## dimerized (100) surface of Si<sub>0.5</sub>Ge<sub>0.5</sub> with (2×1) periodicity and one chlorine atom adsorbed on each dimer atom, surface Si atom (bonded to Cl and 2 Ge, and to O of the adsorbate; 2.0 Å below the adsorbate-free surface's top heavy atom) beside reacted RuO4 (split into O2Ru (on Ge and Si), O (on Ge and Si) and O (on Si)), coverage 0.82 per nm²
HSE06 ΔSCF on r²SCAN+rVV10 geometries results
remark: its lab check passed, but had no case like this; one random arrangement of the alloy; other products may be lower
core-level Si 2p3/2 binding energy (from the vacuum level of the adsorbate-free surface, calibrated to one measured line): 106.72 eV
core-level Si 2p3/2 binding-energy shift (relative to the substrate's own line): 1.28 eV

## Si(111), with one CH3 on each top Si atom, surface Si atom (bonded to C and 2 Si, and to O of the adsorbate; 1.6 Å below the adsorbate-free surface's top heavy atom) beside reacted RuO4 (split into HORu (with H from the slab, on C) and 3 × O (on Si)), coverage 0.87 per nm²
HSE06 ΔSCF on r²SCAN+rVV10 geometries results
remark: its lab check passed, but had no case like this; other products may be lower
core-level Si 2p3/2 binding energy (from the vacuum level of the adsorbate-free surface, calibrated to one measured line): 104.23 eV
core-level Si 2p3/2 binding-energy shift (relative to the substrate's own line): 1.08 eV

## pristine copper (100) substrate, Si atom (in Cl5Si2; bonded to 2 Cl and Si, and to 2 Cu of the surface) of reacted Si2Cl6 (split into Cl5Si2 (on Cu) and Cl (on Cu)), coverage 0.99 per nm²
RPBE ΔSCF on r²SCAN+rVV10 geometries results
remark: its lab check passed, but had no case like this; other products may be lower
core-level Si 2p3/2 binding energy (from the Fermi level, calibrated to one measured line): 100.95 eV

## adsorbate-free β-Si<sub>3</sub>N<sub>4</sub>(0001), surface Si atom (bonded to 3 N, and to F of the adsorbate; 0.2 Å below the adsorbate-free surface's top heavy atom) beside the adsorbed product of the step WF5* → WF4* + F* (earlier: WF6 dissociates at its bond to F), coverage 0.67 per nm²
HSE06 ΔSCF on r²SCAN+rVV10 geometries results
remark: its lab check passed, but had no case like this; the surface is metastable, as it has a lower form; the product may have lower forms
core-level Si 2p3/2 binding energy (from the vacuum level of the adsorbate-free surface, calibrated to one measured line): 106.65 eV
core-level Si 2p3/2 binding-energy shift (relative to the substrate's own line): -0.16 eV

## HfO<sub>2</sub>(001) (monoclinic, clean surface), Si atom (bonded to H and 3 C, and to Hf of the surface) of intact adsorbed SiHMe3, coverage 0.95 per nm²
HSE06 ΔSCF on r²SCAN+rVV10 geometries results
remark: its lab check passed, but had no case like this; the surface is metastable, as it has a lower form; at best metastable, as a reacted form is lower
core-level Si 2p3/2 binding energy (from the vacuum level of the adsorbate-free surface, calibrated to one measured line): 106.43 eV

## bare Al(111), Si atom (in C3H9Si; bonded to 3 C, and to Al of the surface) of the adsorbed product of the step SiHMe3 → SiMe3* + H*, coverage 0.91 per nm²
PBEsol ΔSCF on r²SCAN+rVV10 geometries results
remark: its lab check passed, but had no case like this; the product may have lower forms
core-level Si 2p3/2 binding energy (from the Fermi level, calibrated to one measured line): 99.45 eV

## hydroxylated wurtzite ZnO(0001) (5.6 bridging OH/nm²), Si atom (in SiH3; bonded to 3 H, and to O of the surface) of the adsorbed product of the step O-H* + SiH3(NiPr2) → O-SiH3* + HNiPr2, coverage 0.92 per nm²
HSE06 ΔSCF on r²SCAN+rVV10 geometries results
remark: its lab check passed, but had no case like this; the slab has an unscreened polarization field; the slab's own field lowers the top's lines by roughly 0.2 eV against the substrate's; the product may have lower forms
core-level Si 2p3/2 binding energy (from the vacuum level of the adsorbate-free surface, calibrated to one measured line): 104.72 eV

## bare Pt(111), Si atom (in SiH; bonded to H, and to 3 Pt of the surface; one of 2 alike) of reacted Si2H6 (split into 2 × SiH (on Pt) and 4 × H (on Pt)), coverage 0.94 per nm²
PBEsol ΔSCF on r²SCAN+rVV10 geometries results
remark: its lab check passed, but had no case like this; other products may be lower
core-level Si 2p3/2 binding energy (from the Fermi level, calibrated to one measured line): 99.80 eV

## pristine (010) facet of Pnma NiSi (smallest lattice constant b), surface Si atom (bonded to 3 Ni and Si, and to Si of the adsorbate; 0.5 Å above the adsorbate-free surface's top heavy atom) beside intact adsorbed SiH2, coverage 0.89 per nm²
RPBE ΔSCF on r²SCAN+rVV10 geometries results
remark: its lab check passed, but had no case like this; the thin slab distorts; the surface is metastable, as it has a lower form; at best metastable, as a reacted form is lower; a bond of the surface opens
core-level Si 2p3/2 binding energy (from the Fermi level, calibrated to one measured line): 99.22 eV
core-level Si 2p3/2 binding-energy shift (relative to the substrate's own line): -0.45 eV

## clean (0001) face of Al<sub>2</sub>O<sub>3</sub> in the alpha phase, Si atom (bonded to 2 H, and to O and Al of the surface) of intact adsorbed SiH2, coverage 0.73 per nm²
r²SCAN ΔSCF on r²SCAN+rVV10 geometries results
remark: its lab check passed, but had no case like this; at best metastable, as a reacted form is lower
core-level Si 2p3/2 binding energy (from the vacuum level of the adsorbate-free surface, calibrated to one measured line): 105.36 eV

## bare, unpassivated (110) GaAs, Si atom (bonded to 4 O) of intact adsorbed Si(OEt)4, coverage 0.74 per nm²
HSE06 ΔSCF on r²SCAN+rVV10 geometries results
remark: its lab check passed, but had no case like this
core-level Si 2p3/2 binding energy (from the vacuum level of the adsorbate-free surface, calibrated to one measured line): 108.36 eV

## bare, unpassivated (100) TiN, Si atom (in CH3Cl2Si; bonded to C and 2 Cl, and to Ti of the surface) of reacted SiMeCl3 (split into CH3Cl2Si (on Ti) and Cl (on Ti)), coverage 0.86 per nm²
PBEsol ΔSCF on r²SCAN+rVV10 geometries results
remark: its lab check passed, but had no case like this; other products may be lower
core-level Si 2p3/2 binding energy (from the Fermi level, calibrated to one measured line): 101.17 eV